Computed values

Task: estimate the r²SCAN result for the O–O complex (O_N–O_N) in h-BN (experimental lattice constants, q = 0) (remark: such values missed their lab check, which had only other elements).
Answer: initial-state B 1s binding-energy shift from the perfect crystal (one atom 3.5 Å from the defect's centre) -0.03 eV, initial-state B 1s binding-energy shift from the perfect crystal (one atom 3.7 Å from the defect's centre) 0.03 eV and initial-state B 1s binding-energy shift from the perfect crystal (one atom 4.2 Å from the defect's centre) 0.45 eV